Simulation summary

Q: What does optB88-vdW//rev-vdW-DF2 give for the reaction N2H4* → 2 NH2* on Ir(111) precovered with 3.1 acac per nm² (1.61 nm² cell, acac: acetylacetonate) (remark: the same calculation in rev-vdW-DF2 missed its lab check on clean surfaces' barriers; the layer rearranges into a higher form than its reference, and a lower one may exist; the layer has a lower arrangement that the search missed; the search may have missed a lower arrangement of the layer)?
A: The activation barrier from the adsorbed reactant is 0.60 eV.

Task: estimate the RPBE//rev-vdW-DF2 result for the reaction Ru(EtCp)(dmpd)* → Ru(CH3C(CH)CHC(CH2)CH3)(EtCp)* + H* on Ru(10-15) precovered with 5.9 NH per nm² (1.69 nm² cell, dmpd: 2,4-dimethylpentadienyl) (remark: the layer rearranges into a higher form than its reference, and a lower one may exist; the search may have missed a lower arrangement of the layer; the reactant is unbound in this method, so this means little).
Answer: activation barrier from the adsorbed reactant 0.19 eV